First-principles data

formula & symmetry & case & functional & remark & result \\
\hline
wurtzite ZnO & P6_3mc & complex formed by an Ag-on-Zn substitution and an interstitial Li atom, charge +1, spin 1/2, about Cs symmetry, nucleus: O with 4 Zn at 1.94 to 1.98 Å, 4.55 Å from the atom with the most spin & HSE06 & - & a_iso(¹⁷O) -1.84 MHz; axial component of the ¹⁷O hyperfine tensor, (A∥ − A_iso)/2 -1.89 MHz; electric quadrupole interaction constant eQV_zz/h of O-17 0.21 MHz; η_EFG 0.33; Voronoi spin population of the atom 0.010 electrons; site-projected net spin of p character (PAW sphere) 0.009 electrons \\
splitting of CH3NCHC(CH2)O* into CH3NCH* and CH2CO* on the (010) face of NiSi terminated by nickel and silicon (b the shortest axis, c the longest) & - & - & RPBE//rev-vdW-DF2 & - & ETS − EIS, with the adsorbed reactant as initial state 1.15 eV \\
surface obtained by adding 6.1 F atoms per nm² to bare Cu(111) & - & recoil ejection of Cu from the surface, outward kick perpendicular to the surface on the Cu atom (9 Cu-Cu plus 1 Cu-F surface bonds, 1.44 Å below the top atom), 0.66 nm² supercell at 0 K & r²SCAN molecular dynamics & this method missed its lab check on differences between elements' cohesive energies; may be off, as the trajectory didn't conserve energy well; it probably has to squeeze past another atom; from the kinematics of one elastic head-on hit from behind, so not a sputtering threshold & lowest helium ion kinetic energy that can impart the threshold recoil 25.1 eV; lowest neon ion kinetic energy that can impart the threshold recoil 7.64 eV; lowest argon ion kinetic energy that can impart the threshold recoil 5.90 eV; lowest krypton ion kinetic energy that can impart the threshold recoil 5.70 eV; lowest xenon ion kinetic energy that can impart the threshold recoil 6.36 eV; threshold electron energy for knock-on ejection 142 keV \\
Zr diffusing along the (11-21)[1-100] STGB of hcp Ru & - & - & r2SCAN & this method missed its lab check & migration energy of the Zr–vacancy pair on Ru sites along [1-100] 1.97 eV; migration energy of the Zr–vacancy pair on Ru sites along [11-2-6] 1.99 eV \\